| crystal | space group | theory | result | experiment |
|---|---|---|---|---|
| Mo2N | I41/amd | r²SCAN | spin polarisation of the current, negative for the minority spin 0.00 %; lowest plasma frequency of any direction 5.05 eV; highest plasma frequency of any direction 5.35 eV; resistivity times mean free path 8.3 10⁻¹⁶ Ω m²; resistivity times mean free path, along the best axis 8.0 10⁻¹⁶ Ω m²; resistivity times mean free path, along the worst axis 8.9 10⁻¹⁶ Ω m² | - |
| alpha-arsenic(III) telluride | - | vdW-DF3-opt2 | formation energy -0.01 eV/atom | formation enthalpy = -38 kJ/mol |
| ScHf4MoTc2O | P4/mmm | r²SCAN | bulk modulus 169 GPa | - |
| BiCuTe₂ | Pnma, no. 62 | r2SCAN+rVV10 | net magnetic moment 0.00 μB/atom | - |